Calculated properties

Crystal, Case, Method, Remark, a_iso(¹⁴N) [MHz], ¹⁴N dipolar HFCC A_dip (A∥ = A_iso + 2A_dip) [MHz], Quadrupolar coupling constant C_Q for nitrogen-14 [MHz], Spin-up minus spin-down electron count in the atom's Voronoi cell [electrons]
β-Si3N4, "vacancy–Si complex (V_N–Si_N), charge -1, spin 1/2, on the N site with 3 Si at a mean 1.74 Å and the N site with 3 Si at a mean 1.74 Å, about C1 symmetry, nucleus: N with 3 Si at 1.71 to 1.77 Å, 4.65 Å from the atom with the most spin", DD-PBE0 on HSE06 geometries, this charge is never the stable one, 9.66, 2.00, -1.91, 0.038